DFT results

We ran DFT-HSE06 on InAg2Se2S (Cc, no. 9) and found that its density of states within about 0.4 eV of the Fermi energy is 0.462 states/eV per atom.

When Zr_Y in Ag4ScY (P4/mmm, no. 123) (1 in every 4 substituted) is calculated with DFT-HSE06, the density of states within about 0.4 eV of the Fermi energy is 0.329 states/eV per atom.

We ran DFT-HSE06 on Y5SbSe4 (C2/m, no. 12) and found that its density of states within about 0.4 eV of the Fermi energy is 0.429 states/eV per atom.

When Al_Ni (next to 9 Ni and 3 Pd) in Ni4PdPt2 (R3m, no. 160) (Al doping level: 25%) is calculated with r2SCAN+rVV10, the density of states within about 0.4 eV of the Fermi energy is 0.742 states/eV per atom, the spin polarization ratio near the Fermi energy is -38.09 %, the net μ_spin per cell is 2.77 μ_B and the largest single-site spin moment (m_max) is 1.027 μ_B.

When Ni_Ir in Rh7Ir (Fm-3m, no. 225) (1 in every 4 substituted) is calculated with DFT-r2SCAN, the density of states within about 0.4 eV of the Fermi energy is 1.287 states/eV per atom.

We ran HSE12s on a neutral Ge-on-Cu antisite in YCuMnGe2 (I-4m2) (25-atom cell) and found that its density of states within about 0.4 eV of the Fermi energy is 0.254 states/eV per atom, its spin polarization ratio near the Fermi energy is -12.33 %, its net μ_spin per cell is 19.17 μ_B and its largest single-site spin moment (m_max) is 4.155 μ_B.

When Ga2Rh3V (P4/mmm, no. 123) is calculated with DFT-r2SCAN, the density of states within about 0.4 eV of the Fermi energy is 0.539 states/eV per atom.

We ran DFT-HSE06 on Te substituting for I in Mo3S3I (R-3) (1 in 4) and found that its density of states within about 0.4 eV of the Fermi energy is 0.390 states/eV per atom.

We ran DFT-r2SCAN on PdCuAl2 (Fm-3m) and found that its density of states within about 0.4 eV of the Fermi energy is 0.191 states/eV per atom.

When Hf3AuN (Pm-3m) is calculated with vdW-DF-C09, the density of states within about 0.4 eV of the Fermi energy is 0.547 states/eV per atom.

When Zr4I8BrCl3 (Cm, no. 8) is calculated with rev-vdW-DF2, the density of states within about 0.4 eV of the Fermi energy is 0.602 states/eV per atom and the ΔE_mix vs. Amm2 ZrI2Cl and Amm2 ZrI2Br is 0.147 meV atom⁻¹.

We ran HISS on Pt_Cu in In2Cu2Sb (C2/m, no. 12) (1 in every 12 substituted) and found that its density of states within about 0.4 eV of the Fermi energy is 0.312 states/eV per atom.

When PdCrAs (P-62m, no. 189) is calculated with DFT (LDA), the density of states within about 0.4 eV of the Fermi energy is 0.590 states/eV per atom, the spin polarization ratio near the Fermi energy is 14.83 % and the largest single-site spin moment (m_max) is 2.581 μ_B.

When YFeAl4 (Pmma) is calculated with DFT-r2SCAN, the density of states within about 0.4 eV of the Fermi energy is 0.475 states/eV per atom.

We ran WC on gamma′-AlPt3 and found that its density of states within about 0.4 eV of the Fermi energy is 0.605 states/eV per atom.

We ran r2SCAN-L on Se substituting for Te (site 1 of 2) in Pd13Te3 (Fd-3m) (1 in 6) and found that its density of states within about 0.4 eV of the Fermi energy is 0.640 states/eV per atom.

We ran r2SCAN+rVV10 on Sn_As in NiFe2As (I4/mmm, no. 139) (1 in every 9 substituted) and found that its density of states within about 0.4 eV of the Fermi energy is 0.420 states/eV per atom, its spin polarization ratio near the Fermi energy is -17.11 %, its net μ_spin per cell is 52.64 μ_B and its largest single-site spin moment (m_max) is 2.891 μ_B.

When neutral Vac_S (site 4 of 8) in MoW2TaS8 (Cm, no. 8) (24-atom supercell) is calculated with HSE06+D3(BJ), the density of states within about 0.4 eV of the Fermi energy is 0.122 states/eV per atom.

We ran HISS on Mn_Al (next to 9 Al and 3 Mo) in Al5Mo (C2/c, no. 15) (1 in every 30 substituted) and found that its density of states within about 0.4 eV of the Fermi energy is 0.177 states/eV per atom, its spin polarization ratio near the Fermi energy is -13.17 %, its net μ_spin per cell is 4.533 μ_B and its largest single-site spin moment (m_max) is 4.181 μ_B.

We ran DFT-r2SCAN on neutral Ru_Hf (13-fold site) in Al2RuHf6 (P-62m, no. 189) (27-atom supercell) and found that its density of states within about 0.4 eV of the Fermi energy is 0.836 states/eV per atom.

When Cu4Ag3InCo2 (Amm2, no. 38) is calculated with DFT-HSE06, the density of states within about 0.4 eV of the Fermi energy is 0.272 states/eV per atom, the spin polarization ratio near the Fermi energy is -10.29 % and the largest single-site spin moment (m_max) is 1.919 μ_B.

We ran DFT-HSE06 on Cr2C (R-3m, no. 166) and found that its density of states within about 0.4 eV of the Fermi energy is 0.554 states/eV per atom.

When SrPd2Ge2 (I4/mmm) is calculated with DFT-PBEsol, the density of states within about 0.4 eV of the Fermi energy is 0.541 states/eV per atom.

We ran rev-vdW-DF2 on Ti2HfTe6 (P-31m, no. 162) and found that its density of states within about 0.4 eV of the Fermi energy is 0.515 states/eV per atom and its ΔE_mix vs. P-3m1 TiTe2 and P-3m1 HfTe2 is 9.210 meV atom⁻¹.